DFT results

gaseous IrCl (name: iridium monochloride) was studied in PBE0-D3(BJ)//ωB97X-D3(BJ) (remark: not checked against measurements), where its adiabatic ionization energy (AIE) equals 8.96 eV.

Within BEEF-vdW on rev-vdW-DF2 geometries, an ordered monolayer of the alkyne C20H38 (Si-H* + R-C≡CH → Si-CH=CHR*, R = octadecyl) on H-terminated Si(111) (one H per surface Si atom) (remark: this kind of calculation missed its lab check) is found to have an energetically most favorable coverage on a per-molecule basis (out of 3.13, 3.91 and 5.21) of 3.91 molecules/nm².

The Al vacancy in wurtzite aluminium nitride (P6$_{3}$mc) (defects of charge -3, no scattering by free electrons or holes, mean over crystal directions) was studied in HSE06 (partly with r²SCAN force constants) + T-matrix and Boltzmann transport (remark: the same calculation in r2SCAN missed its lab check on dopants that give free carriers; the defect's scattering is probably a little low; a lower structure may have been missed; this charge state may not be the stable one), where its defect density threshold for 10% suppression of κ$_{ph}$ at room temperature equals 4.5e+18 cm^-3 and its defect density threshold for 50% suppression of κ$_{ph}$ at room temperature equals 5.8e+19 cm^-3.

gaseous Sn(SiCl3)Cl3⁺ (doublet, cation of: trichloro(trichlorosilyl)tin) was studied in ωB97X-D3(BJ), where its Sn–Si distance equals 2.796 angstrom, its distance from the tin centre to a ligand chlorine atom equals 2.252 angstrom, its ∠Cl–Sn–Cl equals 116 ° and its chlorine–tin–silicon angle equals 102 °.

the gas-phase reaction CH3C(CH2)NC(CH3)NCCH2 → CH3C(CH2)NCCH2 + CH2CNH was studied in RPBE//PBE0-D3(BJ) (remark: the same calculation in ωB97M-V missed its lab check on main-group barriers), where its Eyring activation enthalpy at 298 K (single step) equals 196.3 kJ mol⁻¹.

the gas-phase dissociative ionization e⁻ + CrOF4 → CrOF3 + F⁺ + 2 e⁻ was studied in r²SCAN-D4//ωB97X-D3(BJ) (remark: not checked against measurements; the double hybrid and the other functionals disagree), where its thermochemical threshold at 0 K equals 19.92 eV.

Within HSE06, V_O near the interface of SiO$_{2}$ and Si$_{3}$N$_{4}$, with SiO$_{2}$ on top (within a-SiO$_{2}$, 4.1 Å beyond interface 2, first shell of 2 Si) (remark: one site in one model) is found to have a net spin magnetic moment in charge state -2 of 0.00 Bohr magnetons and a R$_{min}$(Si-Si) across the vacancy (charge -2) of 4.47 angstrom.

Within LC-ωPBE-D3(BJ)/SMD//B3LYP-D4, the aqueous cleavage of the Ga-O bond of Ga(OH)2(H2O)-OSn(OH)3 (a cluster model of an oxide of In, Ga, Zn or Sn, such as IGZO or ITO) by HF with H3O⁺ (3 further explicit waters, etchant at 1 mol/L, its parts already together, a path on which the metal first binds the new group) (remark: this method missed its lab check; the metal has fewer neighbors than in many solids, so may react far more easily than its film; the metal may hold too few waters; ωB97M-V's barriers on metals are below measured ones; forms with a further bridge, which can be much lower, were left out) is found to have a largest free energy barrier at 25 °C measured from the reactants or any preceding minimum of 26.0 kJ mol⁻¹ and a decadic logarithm of the Eyring–Polanyi rate per bond in s⁻¹ at 25 °C with the pre-formed etchant complex at 1 mol dm⁻³ of 8.2.

Within DD-RSH-CAM, the point defect Be$_\text{Ga}$ in zinc-blende gallium(III) arsenide (F$\bar{4}$3m) (remark: this method missed its lab check) is found to have a most positive stable charge of 0.00 e and a lowest stable charge state of -1 e.

Within LC-ωPBE-D3(BJ)/SMD//B3LYP-D4 with no outer waters and a literature proton hydration energy, the aqueous half-reaction [Cu(OH)(H2O)5]⁺ + e⁻ ⇌ [Cu(OH)(H2O)] + 4 H2O (remark: the same calculation in ωB97M-V/SMD missed its lab check; the method's mean absolute error on like measurements is 0.44 V) is found to have an E° vs SHE of 0.73 V.

the B–Sr pair (neutral atoms, isolated) (vs. E$_{cm}$, classical scattering on the repulsive part of V(r), lowest state found) was studied in scalar-relativistic ωB97M-V (remark: not checked against measurements), where its momentum-transfer cross section at 100 eV equals 2.53 Å², its momentum-transfer cross section at 300 eV equals 1.36 Å², its momentum-transfer cross section at 1000 eV equals 0.591 Å² and its momentum-transfer cross section at 3000 eV equals 0.242 Å².

Within r2SCAN, an In atom (bonded to 5 O; 3.00 Å from the defect) at interstitial H (charge -1; as a hydroxyl; nearest metals In at 2.9 Å, In at 2.9 Å, In at 2.9 Å, In at 3.0 Å and In at 3.0 Å) in amorphous In$_{2}$O$_{3}$ (remark: not checked against measurements; a learned potential made the glass; it may ionize in a larger cell; metals trap two of the electrons, and in HSE06 such forms are almost never as stable as charge +1; includes a lasting rearrangement of the glass; without the cell's charged background, about 0.2 eV higher per unit of positive charge; with the core hole its sign may differ) is found to have an In 1s XPS binding energy shift (initial-state approximation) referenced to the mean of all In sites in the defect-free film of 0.13 eV and an initial-state indium 1s core-electron binding energy minus that of the same atom without the defect of -0.19 eV.

(cyclopentadienyl)tris(dimethylamido)hafnium adsorbed on a full inhibitor layer of butanoic acid (bound by nPrCOOH → C4H7O* + O* + ½ H2; 4.0 per nm²) on bare W(110) (1.48 nm² cell) was studied in optB88-vdW//r²SCAN+rVV10 (remark: not checked against measurements), where its molecular adsorption energy, E(surface + molecule) − E(surface) − E(molecule) equals -1.33 eV.

Within rev-vdW-DF2, an adsorbed Mo atom on Si-covered Mo(110) (Si coverage 14.3 nm⁻²) (periodic surface cell of 1.12 square nanometres) (remark: this method missed its lab check on clean surfaces; the surface itself rearranges) is found to have a formation energy against Mo(s) of 0.07 eV and an adsorption energy penalty vs. the clean surface (positive = weaker binding) of -1.05 eV.

Within ωB97M-V//ωB97X-D3(BJ), the reaction WH$_{2}$F$_{2}$⁺(g) → WH$_{2}$F(g) + F⁺(g) (remark: not checked against measurements) is found to have a 0 K dissociation energy of 14.94 eV.

Within r2SCAN, an O atom (neighbours In at 2.12 Å (which has 5 O), In at 2.15 Å (6 O), In at 2.39 Å (6 O), In at 2.40 Å (6 O)) in amorphous InZnO_x (In/Zn = 2/1) (undefected host, quenched structure no. 2) (remark: not checked against measurements; a learned potential made the glass) is found to have an O 1s XPS binding energy shift (initial-state approximation) referenced to the mean of all O sites in the defect-free film of 0.54 eV.

gaseous ZrCl4(py) (name: tetrachloro(pyridine)zirconium) was studied in r²SCAN-D4//ωB97X-D3(BJ) (remark: not checked against measurements), where its IP_vert equals 9.65 eV, its adiabatic ionization energy (AIE) equals 9.29 eV, its EA (vertical) equals 1.26 eV, its adiabatic electron affinity (AEA) equals 1.66 eV and its VDE of the anion equals 2.33 eV.

a single Mn atom adsorbed on Al(111) was studied in transition-state theory on PBEsol with r²SCAN+rVV10's prefactor (remark: the same calculation in r2SCAN+rVV10 missed its lab check on barriers; only a scale, as the barrier is under 3 kT), where its surface-diffusion hop rate per path, lowest-barrier direction, 25 °C equals 4.2e+11 s⁻¹, its surface-diffusion hop rate per path, lowest-barrier direction, 100 °C equals 5.8e+11 s⁻¹, its surface-diffusion hop rate per path, lowest-barrier direction, 250 °C equals 8.5e+11 s⁻¹ and its surface-diffusion hop rate per path, lowest-barrier direction, 400 °C equals 1.1e+12 s⁻¹.

Within r2SCAN, an O atom (bonded to 2 In and 2 Zn; 2.11 Å from the defect) at an O vacancy holding two H (charge +2; as one H on metal and a hydroxyl; the missing O was bonded to 3 In and 1 Zn; nearest metals Zn at 2.1 Å, In at 2.1 Å, In at 2.2 Å, In at 2.7 Å and Zn at 2.8 Å) in amorphous InZnO_x (In/Zn = 1/3) (remark: such values missed their lab check; a learned potential made the glass) is found to have a nuclear quadrupole coupling constant C_Q of ¹⁷O of 2.55 MHz and a quadrupolar asymmetry of 0.67.

the gas-phase dissociation GaH2(OMe)⁺ → GaH(OMe)⁺ + H was studied in ωB97M-V//ωB97X-D3(BJ) (remark: not checked against measurements), where its 0 K dissociation energy equals 1.07 eV.

Within RPBE on rescaled r²SCAN geometries, a freestanding 1.37-nm-thick (100)-oriented thin film of zirconium mononitride (ZrN) (Fm$\bar{3}$m) (6-atomic-layer-thick film) (remark: this method missed its lab check on elements' work functions) is found to have a Φ of 2.10 eV.

gaseous Si(OMe)2(OPh) (name: dimethoxo(phenoxo)silicon) was studied in ωB97M-V//ωB97X-D3(BJ) (remark: not checked against measurements), where its adiabatic ionization energy (AIE) equals 6.04 eV.

α-PbO$_{2}$-type TiO$_{2}$ with 2 Al substituted for Ti and 1 O vacancy per 16 formula units (lowest-energy configuration found, zero stress) was studied in LDA (remark: the same calculation in r2SCAN+rVV10 missed its lab check; these methods wrongly put other TiO2 phases below rutile; the α-PbO2-type cell's phonons weren't tested), where its relative phase energy E − E(rutile) equals 21.7 meV per formula unit.

An O atom (bonded to 1 In, 1 Ga and 1 Zn at 1.82 to 2.17 Å) in amorphous InGaZnO$_{4}$ with a low mass density of 5.24 g cm⁻³ (undefected host, quenched structure no. 3) was studied in HSE06 on r²SCAN geometries (remark: such values missed their lab check; a learned potential made the glass), where its nuclear quadrupole coupling constant C_Q of ¹⁷O equals 4.35 MHz.

Within HSE06 on r²SCAN geometries, an O atom (bonded to 1 In and 2 Ga; 2.38 Å from the defect) at interstitial H (charge -1; as H on metal; nearest metals In at 1.8 Å, Ga at 1.8 Å, Zn at 2.8 Å, Ga at 3.0 Å and In at 3.1 Å) in In-Ga-Zn oxide (amorphous, 2:3:1 metal atomic ratio) (remark: such values missed their lab check; a learned potential made the glass; usually not the lowest form at this charge) is found to have a nuclear quadrupole coupling constant C_Q of ¹⁷O of 6.14 MHz.

Within B2GP-PLYP-D3(BJ)//ωB97X-D3(BJ), the gas-phase dissociative electron attachment e⁻ + Sb(OEt) → Sb + OEt⁻ (remark: not checked against measurements) is found to have a thermochemical threshold at 0 K of 0.91 eV.

a Si dangling bond (backed by three Si) near the interface of ZrO2/SiO2 on Si(001) (0.7 Å into the Si from interface 4, the lower (001) face of Si against SiO2) was studied in HSE06 (remark: one site in one model; this method failed its lab check), where its vertical (Franck–Condon) transition level from charge state 0 to -1, above E$_{V}$ of Si equals 1.10 eV, its E$_{relax}$ after vertical transition (0 → -1) equals 0.31 eV, its vertical (Franck–Condon) transition level from charge state -1 to 0, above E$_{V}$ of Si equals 0.38 eV, its E$_{relax}$ after vertical transition (-1 → 0) equals 0.42 eV and its configuration coordinate displacement ΔQ for the 0/-1 transition equals 2.8 amu^½ Å.

The reaction Cl* + H* → HCl(g) (recombinative desorption) at neighbouring atoms of two dimers in one row (Si-Cl and C-H) on otherwise H-covered Si(001)-2×1 (2.36 nm² cell) was studied in r²SCAN+rVV10 (remark: this method missed its lab check on barriers; a higher saddle may lie on the way; a lower path may exist; other bonds change too; the saddle may be that of another motion; the surface rearranged as it relaxed), where its energy barrier equals 3.38 eV, its barrier for the back reaction of the adsorbed products equals 0.05 eV and its overall barrier height, largest energy difference between any state and a later, higher one, counting desorption equals 3.59 eV.

Within RPBE//rev-vdW-DF2, the surface reaction Si$_{2}$H$_{6}$(a) → SiH$_{3}$SiH$_{2}$(a) + H(a) on the Si termination of CoSi$_{2}$(111) in the presence of 16.1 preadsorbed Si atoms per nm² (periodic surface cell of 1.12 square nanometres) (remark: the clean surface's value is doubtful; it binds differently on the clean surface) is found to have a ΔE$_{TS}$ relative to the clean surface (gas-phase reference for both) of 0.75 eV.

Within ωB97X-D3(BJ), gaseous Hacnac⁻ (doublet, anion of: 4-methylamino-3-penten-2-one) (remark: more diffuse functions might bind the anion more; the ion is at best metastable) is found to have a shortest C–H bond length of 1.097 angstrom, a maximum C–H bond length of 1.113 angstrom, a shortest carbon–carbon bond length of 1.412 angstrom, a maximum carbon-carbon bond distance of 1.526 angstrom, a shortest C–N bond length of 1.424 angstrom and a maximum C–N bond length of 1.453 angstrom.

Within r²SCAN+rVV10, monoclinic (P21/c) ZrO2 with Ga on 12.5% of the cation sites and compensating vacancies on 3.12% of the O sites (clamped to the polar phase's (111) plane at -2% biaxial strain, in its own lowest orientation, one quasi-random Zr28Ga4O62 cell) (remark: the monoclinic phase is strongly distorted) is found to have a mass per unit volume of 5.748 g/cm3 and an effective polar-mode frequency of 308 cm^-1.

CH2 adsorbed on hydroxylated monoclinic HfO2(-111), with 2.3 terminal OH and 2.3 bridging OH per nm² (coverage 0.76 per nm², intact) was studied in r²SCAN+rVV10 (remark: at best metastable, as a reacted form is lower in r2SCAN+rVV10; a bond of the surface opens), where its Bader charge on the adsorbate (net, positive for electron loss) equals -0.02 e, its ΔE$_{vac}$ on adsorption equals 0.01 eV and its absolute Hirshfeld spin moment of the adsorbate equals 0.00 Bohr magnetons.